First-principles data

Within MACE-MPA-0 (machine-learned potential), Li2SO in P63mc is found to have a Γ-point frequency of the computational cell's topmost phonon branch of 717.9 cm⁻¹. monoclinic ordered Sn₀.₂₅Si₀.₂₅Ge₀.₅ in Cm was studied in PET-OMat-S (machine-learned potential), where its Γ-point frequency of the computational cell's topmost phonon branch equals 378.1 cm⁻¹ and its enthalpy of mixing ΔH_mix from the P63mc end members SiGe and SnGe equals 18.39 meV atom⁻¹. monoclinic ordered Hg₀.₅Zn₀.₅Se₀.₁₂₅S₀.₃₇₅Te₀.₅ in Pm was studied in PET-MAD-S 1.6 (machine-learned potential), where its Γ-point frequency of the computational cell's topmost phonon branch equals 303.0 cm⁻¹ and its enthalpy of mixing ΔH_mix from the R3m end members HgZnSTe and HgZnSeTe equals -2.040 meV atom⁻¹. Within DFT (PBEsol), ZnCdGe2As4 in I-4 is found to have a Γ-point frequency of the computational cell's topmost phonon branch of 266.8 cm⁻¹ and an enthalpy of mixing ΔH_mix from the I4̄2d end members CdGeAs₂ and ZnGeAs₂ of 7.735 meV atom⁻¹. Within MACE-MPA-0 (machine-learned potential), trigonal TiSnSi₂O₈ in P3m1 is found to have a Γ-point frequency of the computational cell's topmost phonon branch of 1114 cm⁻¹. Within DFT (PBEsol), InGa3P2Sb2 in Fmm2 is found to have a Γ-point frequency of the computational cell's topmost phonon branch of 325.1 cm⁻¹ and an enthalpy of mixing ΔH_mix from the P4̄m2 end members In₂PSb and Ga₂PSb of 8.49 meV atom⁻¹. Within DFT (PBEsol), trigonal ordered InAs₀.₅P₀.₅ in P3m1 is found to have a Γ-point frequency of the computational cell's topmost phonon branch of 317.7 cm⁻¹. monoclinic CaPbI₄ (calcium lead iodide) in P2/m was studied in PET-MAD-S 1.6+D3(BJ) (machine-learned potential), where its Γ-point frequency of the computational cell's topmost phonon branch equals 196.0 cm⁻¹ and its enthalpy of mixing ΔH_mix from the P3̄m1 end members PbI₂ and CaI₂ equals -4.127 meV atom⁻¹. BaGaSn4 in P3m1 was studied in SevenNet-0 (machine-learned potential), where its Γ-point frequency of the computational cell's topmost phonon branch equals 102.4 cm⁻¹ and its enthalpy of mixing ΔH_mix from the P6/mmm end members BaSn₅ and BaGa₅ equals 11.10 meV atom⁻¹. tetragonal NaSrPbLaTi₄O₁₂ in P4̄2m was studied in DFT (PBE), where its Γ-point frequency of the computational cell's topmost phonon branch equals 789.5 cm⁻¹ and its direction-averaged hole mass m_h (harmonic mean) equals 1.011 m_e. Within PET-OMat-S (machine-learned potential), AlIn2GaSe4 in I222 is found to have a Γ-point frequency of the computational cell's topmost phonon branch of 239.9 cm⁻¹. monoclinic Ga₂AlInAs₂BiSb in Pm was studied in PBE+D3, where its Γ-point frequency of the computational cell's topmost phonon branch equals 312.5 cm⁻¹ and its enthalpy of mixing ΔH_mix from the Pm end members Ga₂AlInAs₂Sb₂ and Ga₂AlInAs₂Bi₂ equals 4.495 meV atom⁻¹.